DFT results

crystal, symmetry, system, theory, remark, result
SnGePbSi5, Cm, -, WC, -, electronic density of states near the Fermi level (within about 0.4 eV) 0.105 states/eV per atom
Ta2WSe4Te2, P3m1, -, vdW-DF-cx, doubtful: the cell's symmetry or starting geometry may have kept it from a lower structure, electronic density of states near the Fermi level (within about 0.4 eV) 0.593 states/eV per atom
hexagonal TaW₂MoSe₈ (tantalum tungsten molybdenum selenide), P6̄m2, "Mo_Se[0] center (site 2 of 4), simulation box of 36 atoms", r²SCAN+rVV10, -, electronic density of states near the Fermi level (within about 0.4 eV) 0.380 states/eV per atom
tetragonal La-Au-Cu compound La₂AuCu₂, P4/mbm, "Co_Cu center, 1 of 12 replaced", HSE06, -, electronic density of states near the Fermi level (within about 0.4 eV) 0.601 states/eV per atom
orthorhombic MgNi₆AsP₃, Amm2, -, r2SCAN, -, "electronic density of states near the Fermi level (within about 0.4 eV) 0.502 states/eV per atom; E_mix (ref. MgNi₆As₄ and MgNi₆P₄, both P6̄m2) -2.674 meV per atom"
hexagonal Ba-Al compound Ba₃Al₅, P6₃/mmc, "Ga_Al center (3-fold site), 1 of 20 replaced", r²SCAN+SOC, -, electronic density of states near the Fermi level (within about 0.4 eV) 0.424 states/eV per atom
TaCo2Cu, P4/mmm, "neutral Ta-on-Co antisite, 32-atom cell", HSE06, -, electronic density of states near the Fermi level (within about 0.4 eV) 0.262 states/eV per atom
RuN2, Pnnm, -, r²SCAN+rVV10, -, electronic density of states near the Fermi level (within about 0.4 eV) 0.421 states/eV per atom
triclinic Ge₃Sb₂Se₃Te₃, P1, "Oᵢ[0] center, simulation box of 33 atoms", r²SCAN+rVV10, -, electronic density of states near the Fermi level (within about 0.4 eV) 0.253 states/eV per atom
tetragonal Ag-Sn compound Ag₃Sn, I4/mmm, -, BEEF-vdW, -, electronic density of states near the Fermi level (within about 0.4 eV) 0.297 states/eV per atom
tetragonal Ta₄CrC₄ (tantalum chromium carbide), I4/m, -, GAM, -, electronic density of states near the Fermi level (within about 0.4 eV) 0.383 states/eV per atom
tetragonal Mg-Ni-Au compound Mg₂NiAu₄, I4/mmm, -, SOGGA, -, electronic density of states near the Fermi level (within about 0.4 eV) 0.304 states/eV per atom
hexagonal Mg-Ir-Rh-In compound Mg₃Ir₂RhIn₃, P6̄2m, "V_In[0] center, simulation box of 27 atoms", PBEsol, -, electronic density of states near the Fermi level (within about 0.4 eV) 0.447 states/eV per atom
monoclinic ordered Hf₀.₅Ti₀.₅Te₂, P2/m, -, MS-B86bl, doubtful, electronic density of states near the Fermi level (within about 0.4 eV) 0.360 states/eV per atom
cubic La-Y-Ru-Pd compound LaYRuPd, F4̄3m, "Co_Ru center, 1 of 8 replaced", PBEsol, -, electronic density of states near the Fermi level (within about 0.4 eV) 0.541 states/eV per atom
InGaNAs, Cm, "P substituting for N (next to 1 Ga and 3 In), 1 in 8", r2SCAN, -, electronic density of states near the Fermi level (within about 0.4 eV) 0.118 states/eV per atom
tetragonal Y₂ZnSb₄ (yttrium zinc antimonide), P4̄m2, -, PBEsol, -, electronic density of states near the Fermi level (within about 0.4 eV) 0.302 states/eV per atom
tetragonal Ti-Ni compound TiNi₁₂, I4/mmm, "Al_Ni center (12-fold site), 1 of 24 replaced", PBEsol, -, electronic density of states near the Fermi level (within about 0.4 eV) 1.537 states/eV per atom; spin polarization near the Fermi level -27.67 %; total magnetic moment per cell 6.184 μ_B; maximum spin magnetic moment on a single atom 0.422 μ_B
rhombohedral Rh₄SiP, R3̄m, -, LDA, -, electronic density of states near the Fermi level (within about 0.4 eV) 0.583 states/eV per atom
Hf3Co8Cu, R3m, "neutral Co vacancy (site 2 of 4), 36-atom cell", r2SCAN, -, electronic density of states near the Fermi level (within about 0.4 eV) 0.834 states/eV per atom; spin polarization near the Fermi level -46.36 %; total magnetic moment per cell 27.55 μ_B; maximum spin magnetic moment on a single atom 1.627 μ_B
TaNb2WS8, Pmm2, -, HSE06+D3(BJ), -, electronic density of states near the Fermi level (within about 0.4 eV) 0.386 states/eV per atom
tetragonal Sr-In-Ga compound SrIn₄Ga₃, P4/mmm, -, MS0, -, electronic density of states near the Fermi level (within about 0.4 eV) 0.329 states/eV per atom
monoclinic Ti₃TaC (titanium tantalum carbide), C2/m, "P_C center, 1 of 6 replaced", r²SCAN+SOC, -, electronic density of states near the Fermi level (within about 0.4 eV) 0.938 states/eV per atom
L12 TiPd₃, Pm3̄m, "vanadium-on-titanium substitution, 1 of 8 replaced", HSE06, doubtful, electronic density of states near the Fermi level (within about 0.4 eV) 0.148 states/eV per atom; total magnetic moment per cell 1.998 μ_B
IrSn2, Fm-3m, "Ti substituting for Sn, 1 in 16", OFR2, -, electronic density of states near the Fermi level (within about 0.4 eV) 0.441 states/eV per atom
tetragonal Co₂HfSi₂ (cobalt hafnium silicide), I4/mmm, "Bi_Si center, 1 of 10 replaced", r2SCAN, -, electronic density of states near the Fermi level (within about 0.4 eV) 0.545 states/eV per atom
cubic Fe₁₃Si₃ (iron silicide), Pm3̄m, "Cᵢ[0] center, simulation box of 32 atoms", HSE06, -, electronic density of states near the Fermi level (within about 0.4 eV) 0.388 states/eV per atom; spin polarization near the Fermi level -41.97 %; total magnetic moment per cell 65.5 μ_B; maximum spin magnetic moment on a single atom 3.058 μ_B
Pt3TeSe3S2, Cm, -, HSE06+D3(BJ), -, electronic density of states near the Fermi level (within about 0.4 eV) 0.128 states/eV per atom
tetragonal Ti-Ru-Ni compound Ti₄RuNi₃, P4/mmm, -, HISS, -, electronic density of states near the Fermi level (within about 0.4 eV) 0.750 states/eV per atom
tetragonal ordered W₀.₃₇₅Mo₀.₆₂₅, P4mm, -, HSE06, -, electronic density of states near the Fermi level (within about 0.4 eV) 0.405 states/eV per atom
cubic antiperovskite Ba₃SnN, -, -, HLE17, -, electronic density of states near the Fermi level (within about 0.4 eV) 1.259 states/eV per atom
Ta2Mo2SSe7, Pm, -, r2SCAN, -, electronic density of states near the Fermi level (within about 0.4 eV) 0.492 states/eV per atom